anatase TiO2 (I41/amd), N on O's site by HSE06 hybrid DFT => metastable (5+/6+) defect level above the top of the valence band 0.94 eV, metastable (5+/6+) defect level below the bottom of the conduction band 2.71 eV, metastable (4+/5+) defect level above the top of the valence band 2.27 eV, metastable (4+/5+) defect level below the bottom of the conduction band 1.38 eV, metastable (3+/4+) defect level above the top of the valence band 2.41 eV, metastable (3+/4+) defect level below the bottom of the conduction band 1.24 eV
Al3 La1 Ni2 (Cmcm), (1 1 1) face, terminated by NiAl$_2$ over Al by r2SCAN meta-GGA => surface formation energy 1.72 J m-2
wurtz-stannite Cu$_2$ZnSiS$_4$ by r2SCAN meta-GGA => energy above the ground-state hull 0.0 meV/atom, atomization energy per atom 3.90 eV/atom, density 4.04 g/cm³ [experiment: density 3.97 g/cm³ (orthorhombic wurtz-stannite, calculated from X-ray cell)]
Cu3N (Pm-3m), P on N's site, in equilibrium with the phases into which the crystal would decompose by r2SCAN with HSE06 band edges => formation energy with the Fermi level at midgap 2.35 eV
Ca2MgO3 (P-3m1), Li on Mg's site, in the growth that favours it most by r2SCAN with HSE06 band edges (remark: further charges may be stable) => defect formation energy ΔH$_D$,q (q = +1, E$_F$ = E$_V$) 1.69 eV, defect formation energy ΔH$_D$,q (q = 0, E$_F$ = E$_V$) 1.15 eV, defect formation energy ΔH$_D$,q (q = -1, E$_F$ = E$_V$) 2.21 eV
monoclinic HfO2 (P21/c), interstitial N by PBE0 (remark: N_i can rearrange into a lower defect) => (2+/3+) defect level above the top of the valence band 1.31 eV, (+/2+) defect level above the top of the valence band 2.38 eV, (0/+) defect level above the top of the valence band 2.89 eV, acceptor ionization energy (-/0) 2.96 eV
F8 Mg2 Pd1 (C2/m), (0 2 1) face, terminated by F over MgF$_2$, from the bulk band edges by HSE06 hybrid DFT => E$_{vac}$ − E$_{VBM}$ 11.28 eV
Bi1 Sb1 Te3 (P2/m), $\mathrm{V_{Te}}$ defect, defect on 2n (0.28, 0.5, 0.36), at its most favourable allowed chemical potentials by r2SCAN+rVV10 with HSE06 band edges (remark: further charges may be stable) => defect formation energy ΔH$_D$,q (q = +2, E$_F$ = E$_V$) 1.00 eV, defect formation energy ΔH$_D$,q (q = 0, E$_F$ = E$_V$) 1.45 eV